DFT results

crystal & system & theory & remark & Cu 2p3/2 binding energy (referenced to the Fermi level, calibrated to one measured line) [eV] & Cu 2p3/2 BE shift from the substrate signal [eV] \\
\hline
adsorbate-free Cu (111) facet & surface Cu atom (bonded to H and 9 Cu; level with the adsorbate-free surface's top heavy atom; one of 3 alike) beside reacted Ge2H6 (split into Ge2H5 (on Cu) and H (on Cu)), 1.14 nm⁻² coverage & PBEsol ΔSCF on r2SCAN+rVV10 geometries & its lab check passed, but had no case like this; other products may be lower & 932.76 & -0.05 \\